Task: estimate the MS-PBEl result for Hf_Al in β1-Cu₃Al (1 in 8).
Answer: DOS within ~0.4 eV of EF 0.317 states/eV per atom